## trigonal InAl5N6 (No. 156)
r²SCAN results
mean atomic volume: 11.2 Å^3/atom

## Ta2W2MoN5 (P3m1), +2.4% biaxial strain in the (0001) plane
PET-MAD-S 1.6 (machine-learned potential) results
mean atomic volume: 10.8 Å^3/atom